When the reaction SiMe3(NEt2) → SiMe3* + NEt2* (SiMe3(NEt2) = (diethylamino)trimethylsilane) on bare Mo(110) slab (1.12 nm² periodic slab model) is calculated with optB88-vdW//r²SCAN+rVV10 (remark: r2SCAN+rVV10 missed its lab check on barriers), the E_a from the adsorbed state is 0.83 eV and the ΔE_TS (vs. separated reactants) is -0.21 eV.

When the Pd + Tl system (two neutral atoms in free space) (b = 0 trajectory on the lowest electronic state found, as a function of relative translational energy) is calculated with scalar-relativistic LDA (remark: not checked against measurements), the minimum interatomic separation R_min in a collision at 1000 eV is 0.753 Å and the minimum interatomic separation R_min in a collision at 3000 eV is 0.554 Å.

When an In atom (bonded to 6 O; 3.47 Å from the defect) at an O vacancy (charge +2; the missing O was bonded to 3 In; nearest metals In at 2.3 Å, In at 2.4 Å, In at 2.7 Å, Ga at 3.0 Å and Zn at 3.1 Å) in a-In–Ga–Zn–O with cation ratio In:Ga:Zn = 4:2:3 is calculated with HSE06 on r²SCAN geometries (remark: such values missed their lab check, which had only other elements; a learned potential made the glass; includes a lasting rearrangement of the glass), the ¹¹⁵In nuclear quadrupole coupling constant (C_Q) is -301 MHz.

When a surface Ti atom (bonded to 5 N, and to N of the adsorbate; 0.2 Å above the adsorbate-free surface's top heavy atom) beside intact adsorbed NH2 on bare TiN(100) (coverage 0.86 per nm²) is calculated with r²SCAN ΔSCF on r²SCAN+rVV10 geometries (remark: its lab check passed, but had no case like this), the ΔE_B(Ti 2p3/2) relative to the substrate line is 0.65 eV, the initial-state component of the Ti 2p3/2 binding energy shift with respect to the substrate line is 0.62 eV and the Ti 2p3/2 core-level shift from the substrate line (final-state part only) is 0.03 eV.

When the reaction In(CH3)3(g) + H* → In(CH3)2* + CH4(g) (exchange with a surface group; the molecule's C atom bonds to the surface group's H atom, and the rest of the molecule stays on the surface) at a surface N adatom on GaN(0001)-2×2, N adatom structure, H-covered (1.05 nm² simulation cell) is calculated with ωB97M-V//r²SCAN+rVV10 (remark: not checked against measurements), the adsorption energy before reaction, E(adsorbed) − E(separated) is -0.92 eV, the ΔE_rxn from the separated reactants to the separated products is -0.79 eV, the E(adsorbed products) − E(separated reactants), before desorption is -1.10 eV and the desorption energy of the gaseous product is 0.30 eV.

When the reaction Hf(OtBu)4 → Hf(OtBu)3* + OtBu* (Hf(OtBu)4 = tetrakis(tert-butoxo)hafnium) on bare Cu(111) slab (1.48 nm² periodic slab model) is calculated with optB88-vdW//r²SCAN+rVV10 (remark: r2SCAN+rVV10 missed its lab check on barriers; crowded by its periodic images), the E_a from the adsorbed state is 0.53 eV and the ΔE_TS (vs. separated reactants) is -0.76 eV.

We ran ωB97M-V//r²SCAN+rVV10 with a CCSD(T) cluster correction on the etch step (*O)2SiF2 + HF(g) + HF(g) → (*O)SiF3 + *OH + HF(g) (HF breaking the Si-O back bond, with a second HF as the proton's relay) on amorphous SiO₂ with an OH coverage of 4.1 nm⁻² (bonded neighbors of one Si in the initial state: F (1.58 Å), F (1.58 Å), O (1.59 Å), O (1.61 Å), lateral cell area 1.45 nm²) (remark: not checked against measurements; a better way to the gas may need less; one patch of a glass that a learned potential made; one site of one small amorphous model; the reference surface relaxed to a lower form; the surface is metastable, as it has a lower form) and found that its product desorption energy is 0.65 eV.

When a copper-on-gallium substitution in 3C-GaP (ground-state configuration in each charge state) is calculated with r2SCAN (remark: not checked against measurements), the relaxation volume at charge -2, Fermi level at the top of the valence band is -5.7 Å^3, the relaxation volume (charge state -2, electron reservoir at the CBM) is 0.4 Å^3, the slope of defect formation energy vs. (001) biaxial tensile strain, charge state -2, Fermi level at VBM is 36 meV/% and the formation energy strain slope, uniaxial tension ∥ [110], q = -2, E_F − E_VBM = 0 is 18 meV/%.